{"compound": "cubic Ta1 W4 Zr1", "space_group": "F-43m", "method": "r2SCAN", "DOS at E_F with SOC [per eV per atom]": 0.46, "cohesive energy with SOC [eV/atom]": 7.29}